First-principles data

formula	case	functional	remark	piezoelectrically stiffened longitudinal sound velocity along the c axis [km/s]
wurtzite GaN with 8.33% Li and 16.7% Ti on the cation sublattice	fully relaxed, single Ga₃₆Ti₈Li₄N₄₈ SQS	DFT (r2SCAN)	not checked against measurements	7.55
wurtzite Zn₀.₆₇Mg₀.₃₃O with scandium substituted on 8.33% of cation sites and a compensating cation-vacancy concentration of 4.17% of cation sites	fully relaxed, single Zn₂₆Mg₁₆Sc₄O₄₈ SQS	DFT-LDA	not checked against measurements	5.78
wurtzite-structure ZnS with 4.17% of its cation sites occupied by Ca	fully relaxed, single Zn₄₆Ca₂S₄₈ SQS	DFT-LDA	not checked against measurements	5.85
wurtzite ZnO with yttrium substituted on 12.5% of cation sites and a compensating cation-vacancy concentration of 6.25% of cation sites	fully relaxed, single Zn₃₉Y₆O₄₈ SQS	DFT (PBEsol)	not checked against measurements	5.95
hexagonal wurtzite Zn₀.₆₇Mg₀.₃₃O having Na on 8.33% of its cation sites and compensating vacancies on 4.17% of its O sites	fully relaxed, single Zn₂₈Mg₁₆Na₄O₄₆ SQS	DFT (r2SCAN)	not checked against measurements	6.42